Calculated properties

(101)-oriented α-cristobalite SiO2 with surface Si–H species at an areal density of 4.9 nm⁻², tetrakis(ethylmethylamido)hafnium adsorbed, cell footprint 1.63 nm² by transition-state theory on optB88-vdW//r²SCAN+rVV10 (remark: not checked against measurements) -> log10 of the rate constant of molecular desorption in s⁻¹ (150 °C) 8.7, log10 of the rate constant of molecular desorption in s⁻¹ (250 °C) 10.6, log10 of the rate constant of molecular desorption in s⁻¹ (350 °C) 11.9, log10 of the rate constant of molecular desorption in s⁻¹ (450 °C) 12.8
bare W(110), tetrakis(dimethylamido)molybdenum adsorbed on a full inhibitor layer of aniline (bound by aniline → C6H6N* + ½ H2; 2.7 per nm²), less one molecule per cell,, 1.48 nm² cell, gas at 10 Pa by transition-state theory on rev-vdW-DF2//r²SCAN+rVV10 (remark: not checked against measurements; its electronic state is in doubt; with estimated vibrations) -> log10 of the equilibrium fractional coverage by the intact molecule, ignoring reactions (250 °C) -7.6
hydroxyl-covered (-111) face of monoclinic-phase HfO2 with 2.3 singly coordinated and 2.3 bridging OH species per nm², tetrakis(ethylmethylamido)hafnium adsorbed, cell footprint 1.31 nm² by transition-state theory on optB88-vdW//r²SCAN+rVV10 (remark: not checked against measurements) -> Arrhenius activation energy of molecular desorption (250 °C) 2.06 eV, log10 of the rate constant of molecular desorption in s⁻¹ (150 °C) 0.7, log10 of the rate constant of molecular desorption in s⁻¹ (250 °C) 5.4, log10 of the rate constant of molecular desorption in s⁻¹ (350 °C) 8.5, log10 of the rate constant of molecular desorption in s⁻¹ (450 °C) 10.8
wurtzite-type CoO(0001) surface with a bridging OH coverage of 5.7 nm⁻² (model of the native oxide of Co), reaction Ru(tmm)(CO)3 → Ru(tmm)(CO)2* + CO (Ru(tmm)(CO)3 = tricarbonyl(trimethylenemethane)ruthenium) at a full inhibitor layer of 3-hexyne (bound by hexyne + H* → C6H11*; 2.8 per nm²), less one molecule per cell,, cell footprint 1.40 nm² by r²SCAN+rVV10 (remark: not checked against measurements; an unconfirmed saddle) -> transition-state energy (relative to the separated reactants) 1.02 eV, activation barrier (from the adsorbed state) 1.73 eV, shift of the transition-state energy by the inhibitor (inhibited less uninhibited surface, each at its best site) 0.33 eV
clean (110) facet of Mo, bis(cyclopentadienyl)dihydridomolybdenum adsorbed on a full inhibitor layer of acetic acid (bound by AcOH → C2H3O* + O* + ½ H2; 3.9 per nm²), cell footprint 1.54 nm² by transition-state theory on r²SCAN+rVV10 (remark: not checked against measurements; with estimated vibrations) -> Arrhenius activation energy of molecular desorption (250 °C) 0.73 eV, log10 of the prefactor of molecular desorption in s⁻¹ (250 °C) 17.0, log10 of the rate constant of molecular desorption in s⁻¹ (150 °C) 8.3, log10 of the rate constant of molecular desorption in s⁻¹ (250 °C) 10.0, log10 of the rate constant of molecular desorption in s⁻¹ (350 °C) 11.1
clean (110) facet of Ta, reaction [C6H5N]H* + HfCl4 → [C6H5N]HfCl3* + HCl at a full inhibitor layer of aniline (bound by aniline → C6H6N* + ½ H2; 2.4 per nm²), 1.23 nm² surface unit cell, gas-phase pressure of 10 Pa by transition-state theory on rev-vdW-DF2//r²SCAN+rVV10 (remark: not checked against measurements; with estimated vibrations) -> Arrhenius activation energy of the reaction from the adsorbed state (250 °C) 1.26 eV, log10 of the rate constant of the reaction from the adsorbed state in s⁻¹ (250 °C) 1.0, log10 of the reaction probability per collision (250 °C) -10.0
clean (0001) facet of Ru, H2O adsorbed on a full inhibitor layer of butyl(dimethylamino)dimethylsilane (bound by SiMe2(nBu)(NMe2) → SiC8H20N* + ½ H2; 1.9 per nm²), cell footprint 1.57 nm² by RPBE//r²SCAN+rVV10 (remark: r2SCAN+rVV10 missed its lab check on layers' densities and losses) -> molecular adsorption energy (negative if bound) 0.27 eV
model Ru native oxide: disordered RuO2 overlayer on Ru(0001), 3.8 OH per nm², reaction O-H* + HfCpCl3 → O-HfCl3* + CpH (HfCpCl3 = trichloro(cyclopentadienyl)hafnium), 1.57 nm² surface unit cell, gas-phase pressure of 10 Pa by transition-state theory on optB88-vdW//r²SCAN+rVV10 (remark: r2SCAN+rVV10 missed its lab check on sticking probabilities; a structure isn't fully relaxed; its electronic state is in doubt; one patch of a glass that a learned potential made) -> log10 of the reverse rate constant in s⁻¹ (250 °C) 8.3, log10 of the reaction probability per collision (250 °C) 0.0